Calculated properties

## Σ83 (992)[1-10] symmetric tilt grain boundary in bcc W
r²SCAN results
shortest W-W distance: 2.47 Å